Computed values

[r²SCAN, harmonic] OsWB₂ (P6̄m2, no. 187): lowest optical phonon frequency ω_opt(Γ) in r2SCAN (< 0 if imaginary) = 168 cm-1, largest vibrational wavenumber at the Brillouin-zone centre (r2SCAN, LO shift omitted) = 760 cm-1, ω_min at cell-doubling q-points (r2SCAN, negative if imaginary) = 110 cm-1, r²SCAN minimum phonon frequency (negative if imaginary, otherwise set to 0) = 0 cm-1, maximum phonon energy ħω_max (r²SCAN) = 760 cm-1, average phonon frequency (r2SCAN) = 387 cm-1
[r²SCAN, harmonic] AlBe₂LiGe₄S₈Cl₈ (Cc, no. 9): lowest optical phonon frequency ω_opt(Γ) in r2SCAN (< 0 if imaginary) = 30 cm-1, largest vibrational wavenumber at the Brillouin-zone centre (r2SCAN, LO shift omitted) = 686 cm-1, ω_min at cell-doubling q-points (r2SCAN, negative if imaginary) = 23 cm-1, r²SCAN minimum phonon frequency (negative if imaginary, otherwise set to 0) = 0 cm-1, maximum phonon energy ħω_max (r²SCAN) = 698 cm-1, average phonon frequency (r2SCAN) = 245 cm-1
[r²SCAN+rVV10, harmonic] OsTeSe (P2₁3, no. 198), element: Te: lowest optical phonon frequency ω_opt(Γ) in r2SCAN (< 0 if imaginary) = 110 cm-1, largest vibrational wavenumber at the Brillouin-zone centre (r2SCAN, LO shift omitted) = 241 cm-1, ω_min at cell-doubling q-points (r2SCAN, negative if imaginary) = 73 cm-1, r²SCAN minimum phonon frequency (negative if imaginary, otherwise set to 0) = 0 cm-1, maximum phonon energy ħω_max (r²SCAN) = 247 cm-1, average phonon frequency (r2SCAN) = 179 cm-1
[r²SCAN, harmonic] Mn₇Co₂N₉ (C2/m, no. 12): lowest optical phonon frequency ω_opt(Γ) in r2SCAN (< 0 if imaginary) = 119 cm-1, largest vibrational wavenumber at the Brillouin-zone centre (r2SCAN, LO shift omitted) = 491 cm-1, ω_min at cell-doubling q-points (r2SCAN, negative if imaginary) = 64 cm-1, r²SCAN minimum phonon frequency (negative if imaginary, otherwise set to 0) = 0 cm-1, maximum phonon energy ħω_max (r²SCAN) = 543 cm-1, average phonon frequency (r2SCAN) = 323 cm-1
[r²SCAN+rVV10, harmonic] NF₃ (R3c, no. 161): lowest optical phonon frequency ω_opt(Γ) in r2SCAN (< 0 if imaginary) = -12 cm-1, largest vibrational wavenumber at the Brillouin-zone centre (r2SCAN, LO shift omitted) = 1053 cm-1, ω_min at cell-doubling q-points (r2SCAN, negative if imaginary) = -14 cm-1, maximum phonon energy ħω_max (r²SCAN) = 1061 cm-1
[r²SCAN, harmonic] RbCs₂H₃ (P3̄m1, no. 164), element: H: lowest optical phonon frequency ω_opt(Γ) in r2SCAN (< 0 if imaginary) = 67 cm-1, largest vibrational wavenumber at the Brillouin-zone centre (r2SCAN, LO shift omitted) = 550 cm-1, ω_min at cell-doubling q-points (r2SCAN, negative if imaginary) = 16 cm-1, r²SCAN minimum phonon frequency (negative if imaginary, otherwise set to 0) = 0 cm-1, maximum phonon energy ħω_max (r²SCAN) = 728 cm-1, average phonon frequency (r2SCAN) = 279 cm-1
[r²SCAN+rVV10, harmonic] Be₂₄Mg₆Se₂₅S₅ (P4̄m2, no. 115), element: Mg: lowest optical phonon frequency ω_opt(Γ) in r2SCAN (< 0 if imaginary) = 14 cm-1, largest vibrational wavenumber at the Brillouin-zone centre (r2SCAN, LO shift omitted) = 601 cm-1, ω_min at cell-doubling q-points (r2SCAN, negative if imaginary) = 6 cm-1, r²SCAN minimum phonon frequency (negative if imaginary, otherwise set to 0) = 0 cm-1, maximum phonon energy ħω_max (r²SCAN) = 606 cm-1, average phonon frequency (r2SCAN) = 308 cm-1
[r²SCAN, harmonic] C40 TaSi₂: lowest optical phonon frequency ω_opt(Γ) in r2SCAN (< 0 if imaginary) = 112 cm-1, largest vibrational wavenumber at the Brillouin-zone centre (r2SCAN, LO shift omitted) = 412 cm-1, ω_min at cell-doubling q-points (r2SCAN, negative if imaginary) = 83 cm-1, r²SCAN minimum phonon frequency (negative if imaginary, otherwise set to 0) = 0 cm-1, maximum phonon energy ħω_max (r²SCAN) = 417 cm-1, average phonon frequency (r2SCAN) = 261 cm-1
[r²SCAN, harmonic] CaC2-type LaC₂: lowest optical phonon frequency ω_opt(Γ) in r2SCAN (< 0 if imaginary) = 282 cm-1, largest vibrational wavenumber at the Brillouin-zone centre (r2SCAN, LO shift omitted) = 1690 cm-1, ω_min at cell-doubling q-points (r2SCAN, negative if imaginary) = 84 cm-1, r²SCAN minimum phonon frequency (negative if imaginary, otherwise set to 0) = 0 cm-1, maximum phonon energy ħω_max (r²SCAN) = 1690 cm-1, average phonon frequency (r2SCAN) = 396 cm-1
[r²SCAN, harmonic] apatite Ca₅P₃O₁₂F: lowest optical phonon frequency ω_opt(Γ) in r2SCAN (< 0 if imaginary) = 31 cm-1, largest vibrational wavenumber at the Brillouin-zone centre (r2SCAN, LO shift omitted) = 1133 cm-1, ω_min at cell-doubling q-points (r2SCAN, negative if imaginary) = 29 cm-1, r²SCAN minimum phonon frequency (negative if imaginary, otherwise set to 0) = 0 cm-1, maximum phonon energy ħω_max (r²SCAN) = 1133 cm-1, average phonon frequency (r2SCAN) = 438 cm-1
[r²SCAN, harmonic] Mg₂SeS (P4̄m2, no. 115): lowest optical phonon frequency ω_opt(Γ) in r2SCAN (< 0 if imaginary) = 108 cm-1, largest vibrational wavenumber at the Brillouin-zone centre (r2SCAN, LO shift omitted) = 332 cm-1, ω_min at cell-doubling q-points (r2SCAN, negative if imaginary) = 61 cm-1, r²SCAN minimum phonon frequency (negative if imaginary, otherwise set to 0) = 0 cm-1, maximum phonon energy ħω_max (r²SCAN) = 395 cm-1, average phonon frequency (r2SCAN) = 220 cm-1
[r²SCAN, harmonic] HfZrO4 (I-4m2): lowest optical phonon frequency ω_opt(Γ) in r2SCAN (< 0 if imaginary) = 32 cm-1, largest vibrational wavenumber at the Brillouin-zone centre (r2SCAN, LO shift omitted) = 649 cm-1, ω_min at cell-doubling q-points (r2SCAN, negative if imaginary) = 16 cm-1, r²SCAN minimum phonon frequency (negative if imaginary, otherwise set to 0) = 0 cm-1, maximum phonon energy ħω_max (r²SCAN) = 803 cm-1, average phonon frequency (r2SCAN) = 359 cm-1
[harmonic phonons (r²SCAN, with PBEsol+U's Born charges)] Mo₄RhCr₃Cu₆O₂₄ (R3̄, no. 148): lowest optical phonon frequency ω_opt(Γ) in r2SCAN (< 0 if imaginary) = 94 cm-1, largest vibrational wavenumber at the Brillouin-zone centre (r2SCAN, LO shift omitted) = 764 cm-1, ω_min at cell-doubling q-points (r2SCAN, negative if imaginary) = 80 cm-1, r²SCAN minimum phonon frequency (negative if imaginary, otherwise set to 0) = 0 cm-1, maximum phonon energy ħω_max (r²SCAN) = 764 cm-1, average phonon frequency (r2SCAN) = 380 cm-1
[r²SCAN+rVV10, harmonic] K₂CsAs (Fm3̄m, no. 225): lowest optical phonon frequency ω_opt(Γ) in r2SCAN (< 0 if imaginary) = 62 cm-1, largest vibrational wavenumber at the Brillouin-zone centre (r2SCAN, LO shift omitted) = 122 cm-1, ω_min at cell-doubling q-points (r2SCAN, negative if imaginary) = 16 cm-1, r²SCAN minimum phonon frequency (negative if imaginary, otherwise set to 0) = 0 cm-1, maximum phonon energy ħω_max (r²SCAN) = 144 cm-1, average phonon frequency (r2SCAN) = 87 cm-1
[r²SCAN+rVV10, harmonic] rutile GeO2 (P42/mnm): lowest optical phonon frequency ω_opt(Γ) in r2SCAN (< 0 if imaginary) = 162 cm-1, largest vibrational wavenumber at the Brillouin-zone centre (r2SCAN, LO shift omitted) = 863 cm-1, ω_min at cell-doubling q-points (r2SCAN, negative if imaginary) = 135 cm-1, r²SCAN minimum phonon frequency (negative if imaginary, otherwise set to 0) = 0 cm-1, maximum phonon energy ħω_max (r²SCAN) = 863 cm-1, average phonon frequency (r2SCAN) = 459 cm-1; vs experimental value: highest zone-centre phonon 870 cm⁻¹ (rutile, B2g Raman)
[r²SCAN+rVV10, harmonic] Be₂ZrHf₃Ge₂Te₂ (P6̄m2, no. 187), element: Ge: lowest optical phonon frequency ω_opt(Γ) in r2SCAN (< 0 if imaginary) = 74 cm-1, largest vibrational wavenumber at the Brillouin-zone centre (r2SCAN, LO shift omitted) = 621 cm-1, ω_min at cell-doubling q-points (r2SCAN, negative if imaginary) = 37 cm-1, r²SCAN minimum phonon frequency (negative if imaginary, otherwise set to 0) = 0 cm-1, maximum phonon energy ħω_max (r²SCAN) = 656 cm-1, average phonon frequency (r2SCAN) = 230 cm-1
[r²SCAN, harmonic] NaF₃ (P3̄c1, no. 165): lowest optical phonon frequency ω_opt(Γ) in r2SCAN (< 0 if imaginary) = -25 cm-1, largest vibrational wavenumber at the Brillouin-zone centre (r2SCAN, LO shift omitted) = 596 cm-1, ω_min at cell-doubling q-points (r2SCAN, negative if imaginary) = 37 cm-1, r²SCAN minimum phonon frequency (negative if imaginary, otherwise set to 0) = -25 cm-1, maximum phonon energy ħω_max (r²SCAN) = 620 cm-1
[r²SCAN, harmonic] Na₄SrC₃N₆ (Im3̄m, no. 229): lowest optical phonon frequency ω_opt(Γ) in r2SCAN (< 0 if imaginary) = 74 cm-1, largest vibrational wavenumber at the Brillouin-zone centre (r2SCAN, LO shift omitted) = 2050 cm-1, ω_min at cell-doubling q-points (r2SCAN, negative if imaginary) = 65 cm-1, r²SCAN minimum phonon frequency (negative if imaginary, otherwise set to 0) = 0 cm-1, maximum phonon energy ħω_max (r²SCAN) = 2149 cm-1, average phonon frequency (r2SCAN) = 450 cm-1
[r²SCAN, harmonic] Ba3Bi4O12 (Im-3m): lowest optical phonon frequency ω_opt(Γ) in r2SCAN (< 0 if imaginary) = 40 cm-1, largest vibrational wavenumber at the Brillouin-zone centre (r2SCAN, LO shift omitted) = 526 cm-1, ω_min at cell-doubling q-points (r2SCAN, negative if imaginary) = 40 cm-1, r²SCAN minimum phonon frequency (negative if imaginary, otherwise set to 0) = 0 cm-1, maximum phonon energy ħω_max (r²SCAN) = 529 cm-1, average phonon frequency (r2SCAN) = 239 cm-1
[r²SCAN, harmonic] AlTb₃ (P6₃/mmc, no. 194): lowest optical phonon frequency ω_opt(Γ) in r2SCAN (< 0 if imaginary) = 29 cm-1, largest vibrational wavenumber at the Brillouin-zone centre (r2SCAN, LO shift omitted) = 244 cm-1, ω_min at cell-doubling q-points (r2SCAN, negative if imaginary) = 23 cm-1, r²SCAN minimum phonon frequency (negative if imaginary, otherwise set to 0) = 0 cm-1, maximum phonon energy ħω_max (r²SCAN) = 244 cm-1, average phonon frequency (r2SCAN) = 112 cm-1
[r²SCAN, harmonic] Tb₃Ge₂ReO₁₂ (C2/c, no. 15), element: Ge: lowest optical phonon frequency ω_opt(Γ) in r2SCAN (< 0 if imaginary) = 83 cm-1, largest vibrational wavenumber at the Brillouin-zone centre (r2SCAN, LO shift omitted) = 905 cm-1, ω_min at cell-doubling q-points (r2SCAN, negative if imaginary) = 52 cm-1, r²SCAN minimum phonon frequency (negative if imaginary, otherwise set to 0) = 0 cm-1, maximum phonon energy ħω_max (r²SCAN) = 909 cm-1, average phonon frequency (r2SCAN) = 382 cm-1
[r²SCAN, harmonic] Si₇As₅ (P2/m, no. 10): lowest optical phonon frequency ω_opt(Γ) in r2SCAN (< 0 if imaginary) = 37 cm-1, largest vibrational wavenumber at the Brillouin-zone centre (r2SCAN, LO shift omitted) = 519 cm-1, ω_min at cell-doubling q-points (r2SCAN, negative if imaginary) = -14 cm-1, r²SCAN minimum phonon frequency (negative if imaginary, otherwise set to 0) = -14 cm-1, maximum phonon energy ħω_max (r²SCAN) = 519 cm-1
[r²SCAN, harmonic] Ti₂ON (R3̄m, no. 166): lowest optical phonon frequency ω_opt(Γ) in r2SCAN (< 0 if imaginary) = 246 cm-1, largest vibrational wavenumber at the Brillouin-zone centre (r2SCAN, LO shift omitted) = 664 cm-1, ω_min at cell-doubling q-points (r2SCAN, negative if imaginary) = 131 cm-1, r²SCAN minimum phonon frequency (negative if imaginary, otherwise set to 0) = 0 cm-1, maximum phonon energy ħω_max (r²SCAN) = 681 cm-1, average phonon frequency (r2SCAN) = 366 cm-1
[r²SCAN, harmonic] ZnIr₂Ti (Fm3̄m, no. 225), element: Zn: lowest optical phonon frequency ω_opt(Γ) in r2SCAN (< 0 if imaginary) = 170 cm-1, largest vibrational wavenumber at the Brillouin-zone centre (r2SCAN, LO shift omitted) = 253 cm-1, ω_min at cell-doubling q-points (r2SCAN, negative if imaginary) = 92 cm-1, r²SCAN minimum phonon frequency (negative if imaginary, otherwise set to 0) = 0 cm-1, maximum phonon energy ħω_max (r²SCAN) = 337 cm-1, average phonon frequency (r2SCAN) = 181 cm-1
[r²SCAN, harmonic] L12 Ni₃Ge, element: Ni: lowest optical phonon frequency ω_opt(Γ) in r2SCAN (< 0 if imaginary) = 170 cm-1, largest vibrational wavenumber at the Brillouin-zone centre (r2SCAN, LO shift omitted) = 297 cm-1, ω_min at cell-doubling q-points (r2SCAN, negative if imaginary) = 92 cm-1, r²SCAN minimum phonon frequency (negative if imaginary, otherwise set to 0) = 0 cm-1, maximum phonon energy ħω_max (r²SCAN) = 311 cm-1, average phonon frequency (r2SCAN) = 194 cm-1
[r²SCAN+rVV10, harmonic] TmTe (Fm-3m), element: Te: lowest optical phonon frequency ω_opt(Γ) in r2SCAN (< 0 if imaginary) = 153 cm-1, largest vibrational wavenumber at the Brillouin-zone centre (r2SCAN, LO shift omitted) = 153 cm-1, ω_min at cell-doubling q-points (r2SCAN, negative if imaginary) = -21 cm-1, r²SCAN minimum phonon frequency (negative if imaginary, otherwise set to 0) = -21 cm-1, maximum phonon energy ħω_max (r²SCAN) = 158 cm-1; vs experimental value: zone-centre TO phonon 115 cm⁻¹ (IR reflectivity)
[r²SCAN, harmonic] Ag₅Zr₂B₂ (P3̄m1, no. 164), element: Ag: lowest optical phonon frequency ω_opt(Γ) in r2SCAN (< 0 if imaginary) = 39 cm-1, largest vibrational wavenumber at the Brillouin-zone centre (r2SCAN, LO shift omitted) = 837 cm-1, ω_min at cell-doubling q-points (r2SCAN, negative if imaginary) = 20 cm-1, r²SCAN minimum phonon frequency (negative if imaginary, otherwise set to 0) = 0 cm-1, maximum phonon energy ħω_max (r²SCAN) = 837 cm-1, average phonon frequency (r2SCAN) = 235 cm-1
[r²SCAN, harmonic] WC-type MoC: lowest optical phonon frequency ω_opt(Γ) in r2SCAN (< 0 if imaginary) = 514 cm-1, largest vibrational wavenumber at the Brillouin-zone centre (r2SCAN, LO shift omitted) = 605 cm-1, ω_min at cell-doubling q-points (r2SCAN, negative if imaginary) = 218 cm-1, r²SCAN minimum phonon frequency (negative if imaginary, otherwise set to 0) = 0 cm-1, maximum phonon energy ħω_max (r²SCAN) = 721 cm-1, average phonon frequency (r2SCAN) = 436 cm-1
[r²SCAN, harmonic] Os₈Hf₇Sc (Pm3̄m, no. 221): lowest optical phonon frequency ω_opt(Γ) in r2SCAN (< 0 if imaginary) = 108 cm-1, largest vibrational wavenumber at the Brillouin-zone centre (r2SCAN, LO shift omitted) = 287 cm-1, ω_min at cell-doubling q-points (r2SCAN, negative if imaginary) = 64 cm-1, r²SCAN minimum phonon frequency (negative if imaginary, otherwise set to 0) = 0 cm-1, maximum phonon energy ħω_max (r²SCAN) = 287 cm-1, average phonon frequency (r2SCAN) = 153 cm-1
[r²SCAN, harmonic] CuBe2BS4 (I-4): lowest optical phonon frequency ω_opt(Γ) in r2SCAN (< 0 if imaginary) = 152 cm-1, largest vibrational wavenumber at the Brillouin-zone centre (r2SCAN, LO shift omitted) = 674 cm-1, ω_min at cell-doubling q-points (r2SCAN, negative if imaginary) = 105 cm-1, r²SCAN minimum phonon frequency (negative if imaginary, otherwise set to 0) = 0 cm-1, maximum phonon energy ħω_max (r²SCAN) = 703 cm-1, average phonon frequency (r2SCAN) = 370 cm-1
[r²SCAN, harmonic] YTc2 (P63/mmc): lowest optical phonon frequency ω_opt(Γ) in r2SCAN (< 0 if imaginary) = 37 cm-1, largest vibrational wavenumber at the Brillouin-zone centre (r2SCAN, LO shift omitted) = 251 cm-1, ω_min at cell-doubling q-points (r2SCAN, negative if imaginary) = -72 cm-1, r²SCAN minimum phonon frequency (negative if imaginary, otherwise set to 0) = -72 cm-1, maximum phonon energy ħω_max (r²SCAN) = 251 cm-1
[r²SCAN, harmonic] Nb6InSi (F4132): lowest optical phonon frequency ω_opt(Γ) in r2SCAN (< 0 if imaginary) = 99 cm-1, largest vibrational wavenumber at the Brillouin-zone centre (r2SCAN, LO shift omitted) = 297 cm-1, ω_min at cell-doubling q-points (r2SCAN, negative if imaginary) = 67 cm-1, maximum phonon energy ħω_max (r²SCAN) = 297 cm-1, average phonon frequency (r2SCAN) = 162 cm-1, r2SCAN ratio of the top to the bottom of the first phonon gap (1 if gapless) = 1.33